{"formula": "ZrSnSe4", "case": "two-dimensional structure, in-plane uniaxial ε = +2.4%, ⊥ shortest lattice translation, other dimensions kept constant", "xc": "DFT-PBEsol", "density of states within about 0.2 eV of the Fermi energy [states/eV per atom]": 0.214}
{"formula": "Ga3AlNAs3", "sg": "Pm, #6", "xc": "DFT-PBEsol", "density of states within about 0.2 eV of the Fermi energy [states/eV per atom]": 0.038}
{"formula": "In2PBi", "sg": "R3m, #160", "xc": "PW91", "density of states within about 0.2 eV of the Fermi energy [states/eV per atom]": 0.175, "mean Fermi speed [10⁵ m/s]": 3.551}
{"formula": "Ni3Cu3Sn2", "sg": "R-3m", "case": "at 10 GPa", "xc": "DFT-PBE", "density of states within about 0.2 eV of the Fermi energy [states/eV per atom]": 0.404}
{"formula": "SnReS2Te2", "sg": "P3m1, #156", "xc": "r²SCAN+rVV10", "density of states within about 0.2 eV of the Fermi energy [states/eV per atom]": 0.716}
{"formula": "Sr3Zr3In2N2", "sg": "P-4m2, #115", "case": "biaxial ε_∥ = +2.4%, (001) plane", "xc": "DFT-PBE", "density of states within about 0.2 eV of the Fermi energy [states/eV per atom]": 0.649}
{"formula": "Ni2Cu3Al2", "sg": "R3m, #160", "xc": "DFT-PBEsol", "density of states within about 0.2 eV of the Fermi energy [states/eV per atom]": 0.483}
{"formula": "TiFe3O6", "sg": "R3, #146", "xc": "vdW-DF-cx", "density of states within about 0.2 eV of the Fermi energy [states/eV per atom]": 0.614, "spin polarization near the Fermi level [%]": -61.44, "largest atomic spin magnetic moment [μ_B]": 3.553}
{"formula": "1T-palladium ditelluride", "xc": "LAK", "density of states within about 0.2 eV of the Fermi energy [states/eV per atom]": 0.450, "mean Fermi speed [10⁵ m/s]": 5.677}
{"formula": "Zr3Nb3Ga2", "sg": "Pmm2, #25", "xc": "DFT-PBEsol", "density of states within about 0.2 eV of the Fermi energy [states/eV per atom]": 1.276}
{"formula": "K2TiMoO6", "sg": "P4/mmm, #123", "case": "at 10 GPa", "xc": "SCAN", "density of states within about 0.2 eV of the Fermi energy [states/eV per atom]": 0.090}
{"formula": "ZrHfCN", "sg": "Cm", "case": "+1% biaxial strain in the (010) plane", "xc": "revPBE", "density of states within about 0.2 eV of the Fermi energy [states/eV per atom]": 0.249, "strain-induced change in total energy [meV/atom]": 4.009, "direction-averaged in-plane stress σ_ip (positive for tension) [GPa]": 5.018}